DFT results

| Formula | Symmetry | System | Method | Remark | ΔE_sub [eV] |
|---|---|---|---|---|---|
| Sr2Pd5Au5 | Pmmm | Ca substituting for Sr (next to 6 Au and 12 Pd), 1 in 4 | MACE-MPA-0 (machine-learned potential) | - | 0.20 |
| SnZrHfSe6 | - | Ta_Zr in a sheet, on 1 of 4 sublattice sites | r²SCAN | - | 1.96 |
| tetragonal Al5Ru8Ti3 | I4mm | Zn_Al (site 1 of 5), on 1 of 10 sublattice sites | r²SCAN | - | 1.81 |
| stannite-type copper cadmium tin selenide | - | Co_Cu, on 1 of 8 sublattice sites | GGA-PBEsol | - | 0.91 |
| monoclinic PNO | Cc | F_O, on 1 of 12 sublattice sites | r2SCAN+D3(BJ) | - | 2.08 |
| Sc5Si3 | P63/mcm | Ta substituting for Sc (8-fold site), 1 in 30 | r2SCAN+SOC | doubtful: it includes the strain energy of another functional's geometry | 0.77 |
| C11b PdTi2 | - | Sb_Pd, on 1 of 9 sublattice sites | AM05 | doubtful: it includes the strain energy of another functional's geometry | 0.58 |
| monoclinic Zn3CdSe4 | Cm | Al_Zn (site 1 of 3), on 1 of 12 sublattice sites | HSE | doubtful: it includes the strain energy of another functional's geometry | 1.16 |
| B2 AlIr | Pm-3m | Sn_Ir, on 1 of 16 sublattice sites | SevenNet-0 (machine-learned potential) | - | 2.65 |
| niobium disulfide (NbS2) | - | P_S in a sheet, on 1 of 24 sublattice sites | GGA-PBEsol | doubtful: the cells may differ in a second way, such as a distortion that only some of them made, so their differences needn't come from the stated change | 1.59 |
| Zr5Ge3 | P63/mcm | Sn substituting for Zr (8-fold site), 1 in 20 | HSE | - | 2.37 |
| WGeSi | P4mm | Al substituting for Si (next to 1 Ge, 4 Si and 5 W), 1 in 16 | r2SCAN+D3(BJ)-ATM | - | 0.00 |
| tetragonal Pt3Fe | P4/mmm | Ag_Pt (site 1 of 2), on 1 of 24 sublattice sites | GGA-PBEsol | - | 0.80 |
| tetragonal AgPt2Sc | I4/mmm | Cu_Ag, on 1 of 8 sublattice sites | HSE | - | -0.33 |
| tetragonal BiPd6Ta | P4/mmm | Cd_Pd (next to 8 Pd and 4 Ta), on 1 of 24 sublattice sites | PET-OMAD-S (machine-learned potential) | - | 1.38 |
| Ba3Ti2O6 | I4/mmm | Cd substituting for Ti, 1 in 6 | PET-MAD-S 1.6 (machine-learned potential) | - | 2.66 |
| spinel ZnGa2O4 | Fd-3m | Zr substituting for Ga, 1 in 8 | PET-OMat-S (machine-learned potential) | - | -2.10 |
| cubic Zn2PdTi | F-43m | Ag_Pd, on 1 of 8 sublattice sites | r2SCAN+SOC | - | 1.39 |
| Bi2Sn3As6 | Cm | Pb substituting for Sn (site 3 of 3), 1 in 9 | PET-OMat-S (machine-learned potential) | - | -0.01 |
| chalcopyrite CuGaTe2 | I-42d | Fe substituting for Cu, 1 in 8 | GGA-PBEsol | - | 1.14 |
| Sr2Ag4GaSn3 | C222 | La substituting for Sr, 1 in 6 | r²SCAN | - | -0.58 |
| monoclinic Al6AsSb5 | C2 | P_Sb (site 2 of 3), on 1 of 20 sublattice sites | r²SCAN | - | -0.59 |
| monoclinic scandium(III) selenide (Sc2Se3) | C2/m | Cl_Se (site 1 of 2), on 1 of 18 sublattice sites | PET-OMAD-S (machine-learned potential) | - | -0.55 |
| Ba3NF3 | P21/m | As substituting for N, 1 in 4 | r²SCAN | - | -0.53 |
| cubic BiPdS | P2_13 | Cl_S, on 1 of 8 sublattice sites | PET-OMat-S (machine-learned potential) | - | -0.19 |
| chalcopyrite ZnGeP2 | I-42d | Co substituting for Zn, 1 in 8 | GGA-PBEsol | doubtful | 0.70 |
| rhombohedral NiCoHf2Si2 | R3m | Ge_Si (next to 3 Co and 1 Ni), on 1 of 8 sublattice sites | r²SCAN | - | 0.16 |
| orthorhombic Ga3K | F222 | Pb_Ga (6-fold site), on 1 of 18 sublattice sites | MS2 | doubtful: it includes the strain energy of another functional's geometry | 0.90 |
| tetragonal In3AgTi12 | P4/mmm | Si_In (site 2 of 2), on 1 of 6 sublattice sites | r²SCAN | - | -1.12 |
| Ti2Rh | I4/mmm | Ca substituting for Rh, 1 in 9 | PET-OMat-S (machine-learned potential) | - | 4.26 |
| orthorhombic NbTi2HfN4 | Cmmm | B_N (next to 2 Hf, 2 Nb and 2 Ti), on 1 of 16 sublattice sites | HSE | - | 1.71 |
| Sn4SSe7 | - | Cl_Se (site 7 of 7) in a sheet, on 1 of 21 sublattice sites | MACE-MPA-0 (machine-learned potential) | - | -0.88 |